r2SCAN+rVV10 gives the reaction Mo(C6H6)2 → C12H11Mo* + H* (by C-H scission, with the H going to the surface's N) on TiN (100), bare (1.16 nm² surface unit cell) a H–N separation at the saddle point for the bond that forms of 1.27 Å, a d_TS(C–H) of the bond cleaved in the reaction of 1.50 Å and a lower bound on the imaginary frequency of the transition state of 1244 1/cm.
r2SCAN+rVV10//rev-vdW-DF2 gives SiF(a) + H(a) → HF(a) + Si(a) on Ru(0001) (remark: the same calculation in rev-vdW-DF2 missed its lab check) an activation energy relative to the separately adsorbed reactants of 2.61 eV.